Simulation summary

With rev-vdW-DF2, we obtain for the band of the bend of SiH bonded to three Si (4 modes per cell) at the reacting site after the step AsH3(g) → AsH2* + H* (at two bonded surface atoms (bare Ge and bare Ge)) on H/Si(110) (H-capped everywhere but the reacting site) (cell area 1.3 nm²) (remark: the product may have lower forms) an intensity-weighted average harmonic wavenumber of 609 cm-1.

Calculations on thermal ALD of NiSi on Ni/Si-terminated NiSi(010) (axes b < a < c) from Ni(CO)4, then SiH4 (doses: 10 Pa for 2 s then 100 Pa for 10 s, with 5 s purges) with a mean-field microkinetic model on RPBE//rev-vdW-DF2 (worse than guessing on published processes) (remark: this model missed its lab check; growth from the precursor alone may be false; the model has no sink for the precursor's carbon, so any that stays limits growth; saturation is unsure, as dense layers rebuild the surface; no growth of NiSi; that may be false, as this functional puts deposition too far uphill) yield a net Ni loading per cycle at T = 100 °C of 0.096 atoms/nm², a net Si loading per cycle at T = 100 °C of 0.19 atoms/nm², a net Ni loading per cycle at T = 200 °C of 0.12 atoms/nm² and a net Si loading per cycle at T = 200 °C of 0.24 atoms/nm².

Calculations on an ordered monolayer of the thiol C8H18S (R-SH → RS* + ½ H2, R = octyl) on bare CoSi2(111), ending in a Si-Co-Si trilayer (grafting density 4.1 molecules/nm², 2 per simulation cell) with optB88-vdW on rev-vdW-DF2 geometries (remark: not checked against measurements; noisy by about 0.05 eV) yield a work function of the surface without the monolayer of 5.32 eV.

Calculations on a Zn atom (bonded to 4 O; 3.85 Å from the defect) at an O vacancy holding two H (charge +2; as one H on metal and a hydroxyl; the missing O was bonded to 2 Ga and 1 Zn; nearest metals Ga at 1.8 Å, Ga at 1.9 Å, Zn at 2.6 Å, Zn at 3.2 Å and Ga at 3.4 Å) in amorphous indium gallium zinc oxide with an atomic ratio of In:Ga:Zn = 1:3:6 with LAK on r²SCAN geometries (remark: such values missed their lab check; a learned potential made the glass) yield a ⁶⁷Zn quadrupolar coupling constant C_Q of 16.2 MHz.

Calculations on [RuO₃(C₂H₅NO₂)(H₂O)](aq) (trigonal bipyramidal, triplet, ligand bound by 1 amine N, protonated at carboxyl O; ligand, in any protonation state: glycinate) with ωB97M-V/SMD//B3LYP-D4 with 12 explicit outer waters yield a total intrinsic atomic orbital (IAO) charge on the outer waters of 0.09 e.

Calculations on the etch step (*N)2(*NH)SiH + H2O(g) → (*N)(*NH)SiH(OH) + *NH (H2O breaking the Si-N back bond (to *N)) on (0001) β-Si₃N₄ bearing 6.0 Si-H bonds and 6.0 NH groups per nm² (1.50 nm² surface cell) with transition-state theory on RPBE//r²SCAN+rVV10 (remark: r2SCAN+rVV10 missed its lab check on barriers) yield a log10 of the reaction rate per free site in s⁻¹ from the gas phase at 1 Torr and 25 °C of -22.1, a log10 of the reaction rate per free site in s⁻¹ from the gas phase at 1 Torr and 250 °C of -11.9 and a log10 of the reaction rate per free site in s⁻¹ from the gas phase at 1 Torr and 600 °C of -6.3.

With BEEF-vdW on rev-vdW-DF2 geometries, we obtain for an ordered monolayer of the thiol C18H38S (R-SH → RS* + ½ H2, R = octadecyl) on clean β-Mo₂N (001) surface (grafting density 5.54 molecules/nm², 1 per simulation cell) (remark: not checked against measurements; r2SCAN+rVV10's magnetism here may be an artefact) a work function of the surface without the monolayer of 4.06 eV.

With GGA-PBEsol, we obtain for the band of the bend of OH bonded to Si (mixed with the Si-O stretch of OH bonded to Si; motion of the slab's own bonds; the lower in wavenumber of 2 such; one mode per cell) at the reacting site before the step O-SiMe3* + AlCl3 → O-AlCl2* + SiMe3Cl (earlier: SiMe3(NMe2) binds at O-H and loses NMe2 as HNMe2) on OH-terminated α-cristobalite SiO₂(101) with 4.9 single Si-OH groups per nm² (cell area 1.6 nm²) (remark: not checked against measurements) an absolute IR intensity A per cell (E-field perpendicular to the surface) of 5.0 km/mol.

Calculations on oxygen ingress at the (101̄1) face of ruthenium (O at 1.5 at./nm², from its strongest binding site on the surface to its strongest within 2.15 Å below it) with rev-vdW-DF2 (remark: this method missed its lab check) yield an overall energy barrier without zero-point correction of 3.21 eV, a ZPE(TS) − ZPE(IS) of -0.02 eV and a frequency factor at 300 °C of 6.3e+12 s⁻¹.

Calculations on the surface reaction H₂O(ads) → OH(ads) + H(ads) on Mo(110) precovered with 2.3 ethylcyclopentadienyl groups per nm² (surface cell area 1.75 nm²) with harmonic transition-state theory on optB88-vdW//rev-vdW-DF2 (remark: the same calculation in rev-vdW-DF2 missed its lab check on clean surfaces' barriers; any barrier to entering the layer is left out) yield a common logarithm of the reaction probability per surface collision from the gas phase at 300 °C, layer blocking not included of -1.3.

With r²SCAN, we obtain for an O atom (bonded to 3 In and 1 Zn; 3.11 Å from the defect) at an O vacancy (charge +2; the missing O was bonded to 3 In; nearest metals In at 2.5 Å, In at 2.6 Å, In at 2.6 Å, In at 3.4 Å and In at 3.4 Å) in non-crystalline In-Zn oxide of metal composition In:Zn = 5:1 (remark: not checked against measurements; a learned potential made the glass; without the cell's charged background, about 0.2 eV higher per unit of positive charge; with the core hole its sign may differ) an initial-state ΔBE(O 1s) vs. the O mean in the defect-free film of 0.68 eV and an O 1s binding energy shift in the initial-state approximation, relative to the same atom without the defect of 0.35 eV.

Calculations on titanium on the aluminum sublattice at a threading edge dislocation with b = 1/3⟨11-20⟩ in AlN in P6₃mc, No. 186 (Burgers vector 1/3⟨11-20⟩, line along [0001], glide plane (1-100), core structure: 4 ring, one defect per 10.0 Å of line) with HSE06 on r²SCAN geometries (remark: the same calculation in r2SCAN missed its lab check in Si; the clean core has a lower form, which was corrected for) yield a defect–dislocation binding energy at E_F = E_V + 0.5 eV, positive for attraction of 0.96 eV and a defect–dislocation binding energy at E_F = E_V + 3.72 eV, positive for attraction of 2.00 eV.

With r²SCAN on r²SCAN+rVV10 geometries, we obtain for a C atom (bonded to 2 O and C) of intact adsorbed acetic acid on fluorinated anatase TiO₂ (101) with 5.2 terminal F per nm² plus 5.2 bridging F per nm² (adsorbed at a surface density of 0.86 × 10¹⁴ per cm²) (remark: less sure, as electrons probably drifted into a level that the hole pulls down) a Bader charge of C with the core hole (hole charge included) of 0.47 e and an adsorbate Bader electron gain in the core-hole state (overstates charge transfer) of 0.22.

Calculations on a Zn atom (bonded to 4 O; 2.01 Å from the defect) at an O vacancy (charge +2; the missing O was bonded to 4 Zn; nearest metals Zn at 2.0 Å, Zn at 2.1 Å, Zn at 2.3 Å, Zn at 2.5 Å and Zn at 3.5 Å) in non-crystalline In-Zn oxide of metal composition In:Zn = 1:2 with r²SCAN (remark: not checked against measurements; a learned potential made the glass; includes a lasting rearrangement of the glass; without the cell's charged background, about 0.2 eV higher per unit of positive charge; with the core hole its sign may differ) yield an initial-state ΔBE(Zn 1s) vs. the Zn mean in the defect-free film of 0.43 eV and a Zn 1s binding energy shift in the initial-state approximation, relative to the same atom without the defect of 0.36 eV.

With PBEsol ΔSCF on r²SCAN+rVV10 geometries, we obtain for an F atom (bonded to Ti of the surface) of reacted NF3 (split into F2HN (with H from the slab, with no bond to the surface) and F (on Ti)) on NH-terminated TiN(111) (1 ML of NH on the sites of the next N layer) (adsorbed at a surface density of 1.08 × 10¹⁴ per cm²) (remark: not checked against measurements; an idealized termination; other products may be lower) a F 1s binding energy shift relative to F bonded to N in gas-phase NF₃ (work function of the adsorbate-free surface added) of -7.28 eV.

With RPBE on r²SCAN+rVV10 geometries, we obtain for the short-circuited TiN(111)/Pca2_1-Hf₀.₅Zr₀.₅O₂(001)/TiN(111) heterostructure with each electrode terminated by its N plane (8 cation layers thick, ordered alloy, rock-salt TiN strained to match the film, abrupt interfaces, single domain, polarization referenced to cubic fluorite, 1/2 extra O per outermost cation at the top interface, polarization pointing toward that interface) (remark: not checked against measurements; an electrode reconstructed; an electrode reconstructed in the reference capacitor; includes any change in the interface's reconstruction) an energy relative to the stoichiometric interface (O₂ reference at 0 K, uncorrected) of -3.13 eV per O added.

Calculations on an O atom (bonded to 1 In, 1 Ga and 1 Zn; 3.94 Å from the defect) at an O vacancy with two H 2.2 and 4.7 Å away (charge +2; as one H on metal and a hydroxyl; the missing O was bonded to 2 In, 1 Ga and 1 Zn; the metals nearest to the vacant site are Zn at 2.0 Å, Ga at 2.1 Å, In at 2.5 Å, In at 2.9 Å and Ga at 3.2 Å) in amorphous In-Ga-Zn oxide (In:Ga:Zn = 1:2:1) with HSE06 on r²SCAN geometries (remark: such values missed their lab check; a learned potential made the glass) yield an oxygen-17 quadrupolar coupling C_Q of 4.85 MHz.

With HISS, we obtain for a Ga vacancy with added 3 H near the interface of Al2O3 on GaN(0001) (3.4 Å into the GaN from interface 1, the Ga face, (0001), of GaN against Al2O3) (remark: one site in one model; the defect moves or rebonds away from this site; includes a wider rearrangement of the stack; not checked against measurements) a final-minus-initial energy of the passivation reaction, exchanging atoms with molecular H₂, at E_F = E_v + E_g/2 of GaN of -7.01 eV.

With DD-PBE0 on HSE06 geometries, we obtain for In_Ga-Li_Ga in α-GaN (charge -1, spin 1/2, about Cs symmetry, nucleus: Ga with 4 N at 1.93 to 1.97 Å, 1.94 Å from the atom with the most spin) (remark: the isotropic part lacks core polarization) a Fermi contact term for ⁶⁹Ga of -86.3 MHz and an axial hyperfine coupling constant b of ⁶⁹Ga (with A∥ = a + 2b) of -0.35 MHz.

Calculations on In adatom on a freestanding 1T-phase PtS₂ monolayer with r²SCAN+rVV10 yield a favored charge state with the Fermi energy at the gap centre of 1 e.

With r²SCAN with a full core hole, we obtain for an O atom (neighbours Ga at 1.80 Å (which has 4 O), Ga at 1.81 Å (4 O), Zn at 2.01 Å (4 O)) in non-crystalline Ga-Zn oxide of metal composition Ga:Zn = 2:1 (quenched sample no. 3, free of defects, convolved with a 1 eV broadening function, energies calibrated on the observed peak of ZnO) (remark: not checked against measurements; a learned potential made the glass) an O K-edge XAS peak cross-section (1st of 3 peaks) of 1.10 Mb, an oxygen K-edge photoabsorption cross section at peak 2 of 3 of 1.08 Mb and an O K-edge XANES peak cross-section (peak 3 of 3) of 0.42 Mb.

With rev-vdW-DF2 on r²SCAN+rVV10 geometries, we obtain for the reaction Si-C + H2S → Si-SH + H-C of one molecule with one Si-C bond in non-crystalline SiC hydrogenated to 42 at.% H (cell formula Si₄₀C₄₄H₆₀) (averaged over 3 representative bonds) (remark: the same calculation in r2SCAN+rVV10 missed its lab check on reaction energies; the glass is a bond-switching model; many such bonds gave no path) an energy of reaction from the separated gas molecule and glass, negative when energetically favored of 1.78 eV.

With RPBE on r²SCAN geometries, we obtain for Ti-site Au in amorphous Ti₃₈B₂₅N₃₇ (averaged over the different sites) (remark: not checked against measurements; a learned potential made the glass; only 2 sites gave a value; sites were chosen for an easy hop of the host's atom) an E_m into a neighbouring V_Ti of 0.68 eV.

Calculations on the reaction CCl4(g) → CCl3* + Cl* (dissociative adsorption; CCl3 goes to the P atom and Cl to the In atom) at two bonded surface atoms (bare In and bare P) on clean InP(111)A-2×2 (1.80 nm² cell) with RPBE//r²SCAN+rVV10 (remark: r2SCAN+rVV10 missed its lab check on barriers) yield a transition-state energy relative to the adsorbed state of 0.39 eV, a ΔE_TS with reactants at infinite separation as reference of 0.61 eV, a reverse barrier height E_b,rev of 0.60 eV and an energetic span of the reaction path (largest rise from any state to a later one) of 0.61 eV.

With RPBE + harmonic transition-state theory on rescaled r²SCAN geometries and vibrations, we obtain for interstitial O (Oᵢ) diffusion in ZrSi₂ in Cmcm, No. 63 (fastest direction: [100]) (remark: not checked against measurements; an unconverged hop may be higher; most of the impurity would be trapped at vacancies, so a measured diffusivity would be lower) a log10 of the diffusion coefficient in m²/s at 100 °C of -15.5, a log10 of the diffusion coefficient in m²/s at 400 °C of -11.4, a log10 of the diffusion coefficient in m²/s at 800 °C of -9.5, an apparent activation energy of the diffusion coefficient at 400 °C of 0.69 eV and a common logarithm of the diffusion frequency factor D₀ in m²/s at 400 °C of -6.2.

With rev-vdW-DF2, we obtain for SiH₂I₂(ads) → SiHI₂(ads) + H(ads) on TiSi₂(111) (C54 phase, Si termination, I precoverage 5.9 nm⁻²) (surface cell area 1.36 nm²) (remark: this method missed its lab check on clean surfaces' barriers; the layer has a lower arrangement that the search missed; the surface itself rearranges; only an estimate, as no saddle converged) a barrier height from the adsorbed reactant to the transition state of 1.25 eV and a transition-state energy relative to the gas-phase reactant of 0.73 eV.

With HSE, we obtain for a Ge vacancy near the interface of pseudomorphic Si₀.₅Ge₀.₅ on Si(001) (7.7 angstroms inside the Si₀.₅Ge₀.₅ from interface 1, at a site with 3 Ge and 1 Si bonds) (remark: one site in one model; a nearby site is lower; a lower state of another sort isn't counted; the defect moves or rebonds away from this site; this method missed its lab check) a U_eff = E(q+1) + E(q−1) − 2E(q) at q = -1 of 0.11 eV.

With DLPNO-CCSD(T)/CBS//B3LYP-D4 plus ωB97M-V/SMD solvation, we obtain for Si–O bond scission in Si(CH₃)(OH)₂-OSiH₃, a molecular model of low-k organosilicate glass, via acidic hydrolysis with H₃O⁺ in water (1 extra explicit H2O, etchant concentration 1 mol/L, stepwise via adduct) (remark: this method missed its lab check; with so few waters the barrier may be far off) a Gibbs free energy of activation ΔG‡ at 25 °C for the greatest climb from the reactants or any previously reached minimum of 81.3 kJ/mol and a per-bond log10 TST rate (rate in s⁻¹) for 1 M etchant at T = 25 °C of -1.4.

Calculations on a Cr_Ni center in NiAl in Pm3̄m, No. 221 (chemical potentials bounded by the elemental phases or spontaneous vacancy formation, competing compounds not considered) with r²SCAN (remark: not checked against measurements) yield a heat of solution of bulk chromium at the Ni-rich limit of 1.56 eV and a heat of solution of bulk chromium at the Al-rich limit of 0.50 eV.

With CCSD(T)//ωB97X-D3(BJ), we obtain for the gas-phase dissociative ionization e⁻ + In(NHMe)3 → In(NHMe)2⁺ + NHMe + 2 e⁻ (remark: not checked against measurements) a reaction threshold energy from thermochemistry at 0 K of 9.20 eV.

With optB88-vdW//rev-vdW-DF2, we obtain for the reaction Ti(N(CH3)2)2Cl2* → Ti(N(CH3)2)2Cl* + Cl* on Al-terminated Al3Ti(110) precovered with 7.1 CH3 per nm² (1.4 nm² cell) (remark: the same calculation in rev-vdW-DF2 missed its lab check on clean surfaces' barriers; the layer has a lower arrangement that the search missed; the layer rearranges into a higher form than its reference, and a lower one may exist; the search may have missed a lower arrangement of the layer; the layer is metastable; any barrier to entering the layer is left out; only an estimate, as no saddle converged) a transition-state energy relative to the gas-phase reactant of 0.10 eV.

Calculations on the band of the wag of SH2 bonded to Zn (the lower in wavenumber of 2 such; one mode per cell) at the reacting site before the step S-H* + MoO2Cl2 → S-MoO2Cl* + HCl on one-third dissociated H₂S monolayer on zinc-blende ZnS(110) (one molecule per surface Zn, fragments SH and H) (cell area 1.2 nm²) with rev-vdW-DF2 yield a harm. freq. of 524 cm-1.